Computed values

## amorphous InGaZnO4 of low density (4.75 g/cm³), Zn atom (bonded to 4 O; 3.49 Å from the defect) at an O vacancy holding one H (charge -1; as H on metal; the missing O was bonded to 3 In; nearest metals In at 1.7 Å, In at 1.7 Å, In at 2.2 Å, Zn at 3.1 Å and Zn at 3.3 Å)
DFT-r2SCAN results
remark: not checked against measurements; a learned potential made the glass; it may ionize in a larger cell; metals trap two of the electrons, and in HSE06 such forms are almost never as stable as charge +1; without the cell's charged background, about 0.2 eV higher per unit of positive charge; with the core hole its sign may differ
initial-state Zn 1s binding energy relative to the average for zinc in the defect-free film: 0.15 eV
initial-state contribution to the Zn 1s binding energy shift, referenced to the same atom with no defect present: -0.23 eV

## Nb(CH3)3Cl2 + SiF2 → Nb(SiF2CH3)(CH3)2Cl2 (insertion, gas phase)
PW6B95-D3(BJ)//ωB97X-D3(BJ) results
remark: the same calculation in ωB97M-V missed its lab check on activation energies
enthalpic barrier at 298 K from infinitely separated reactants along the singlet reaction path: -10.6 kJ/mol

## wurtzite GaN, Cd_Ga-V_N complex, global-minimum configuration found for each charge state
DD-r2SCAN results
remark: not checked against measurements
trace of the relaxation volume tensor for q = +2, EF at the VBM: 14.7 Å3
defect relaxation volume in charge state +2 at EF = E_CBM: 26.7 Å3
strain derivative of the defect formation energy, dE_f/dε, for biaxial tension in the (001) plane, q = +2, EF at the VBM: -340 meV/%
strain derivative of the defect formation energy for uniaxial stress along [100] (tensile strain positive), charge state +2, EF at the VBM, minimum over defect orientations: -147 meV/%
max ∂E_form/∂ε for [100] uniaxial stress, tension positive, maximum taken over orientations, charge state q = +2, εF = VBM: -98 meV/%

## aminated (001) surface of monoclinic HfO2 with 3.8 bridging NH2 and 3.8 bridging OH groups per nm², surface N atom (bonded to 2 H and Hf, and to F of the adsorbate; 1.1 Å above the adsorbate-free surface's top heavy atom) beside reacted F2 (split into F (on N) and F (on Hf)), areal coverage of 0.95 per square nanometer
r2SCAN+rVV10 results
remark: the surface is metastable, as it has a lower form; other products may be lower
N-H bond distance: 1.02 angstrom
N-Hf bond distance: 2.41 angstrom
N–F bond length to the adsorbate: 1.43 angstrom

## clean Rh(111), ordered monolayer of the alkyne C12H5F17 (R-C≡CH → RCC* + ½ H2, R = 1H,1H,2H,2H-perfluorodecyl), molecules packed at 3.22 per nm², 2 to a cell
rev-vdW-DF2 results
tail gauche bond count: 0 per cell
average number of bonds between adsorbate and surface, Nb: 5.5 per molecule
mean C_ads–Rh_surf bond length: 2.13 angstrom

## a shorted capacitor of polar (Pca21) Hf0.5Zr0.5O2 (001) between W(110) electrodes, 8 cation planes thick, ordered alloy, bcc W strained to fit the film, abrupt single-domain model, polarization counted from cubic fluorite, with 1/2 O removed and 1/2 N added for each outermost cation at its top interface, polarized toward the top interface
LDA on r2SCAN+rVV10 geometries results
remark: not checked against measurements
Δ(E_CBM − EF) at the top interface relative to the stoichiometric termination: -0.69 eV

## C diffusion along the coincidence interface of Cu(111) with two sheets of graphene, lattice-matched at 12:13 surface cells with a 16.1° twist, mismatch strain of -1.5% and -1.5% taken up by graphene
RPBE+D4 results
remark: the same calculation in r2SCAN missed its lab check; an idealized interface
E(substitutional C) − E(most stable C state there): 0.67 eV

## fivefold site of GaF3(01-12), reaction GaH2* + F* + H2(g) → GaH3* + HF(g) at a top Ga atom (originally bonded to 5 F), 2.01 nm² supercell
r2SCAN+rVV10 results
remark: not checked against measurements; a state may be metastable
ligand-uptake reaction energy: 1.40 eV

## cleavage of the Si–Si bond in the Si cluster model SiF3-SiH(SiH3)2 by aqueous F⁻, 3 additional explicit water molecules, 1 M etchant, associative mechanism
ωB97M-V/C-PCM//B3LYP-D4 results
remark: this method missed its lab check; no saddle was found, so a constrained structure stands in for it
Gibbs energy of activation Δ‡G for TS1 measured from the isolated reactants (formation of the Si-F bond, 25 °C): 35.7 kJ/mol

## tetragonal (P4mm) BaTiO3(001) sandwiched between short-circuited Au(001) electrodes, 17 cation planes, BaO termination, fcc Au electrodes adopting the film's in-plane lattice, abrupt single-domain model
PBEsol in Quantum ESPRESSO on r2SCAN+rVV10 geometries results
remark: not checked against measurements
Ez in the film (+z along the out-of-plane polarization): -1.3 MV/cm

## Ge–O bond cleavage in Ge(OH)3-OGe(OH)3 (a cluster model of GeO2) by OH⁻ in aqueous solution, 4 additional explicit water molecules, 1 M etchant, associative mechanism
PBE0-D3(BJ)/SMD//B3LYP-D4 results
remark: this method missed its lab check
Δ‡G at 25 °C (greatest increase from the reactants or any preceding local minimum): 32.8 kJ/mol
log10 of the Eyring rate constant per bond (s⁻¹) at 25 °C and 1 M etchant: 7.0

## gaseous AlMe2(NEtMe), name: (ethylmethylamido)dimethylaluminium
binary-encounter-Bethe (BEB) theory on G0W0 levels//ωB97X-D3(BJ) results
remark: this method missed its lab check
peak electron-impact total ionization cross section (TICS): 21.4 Å²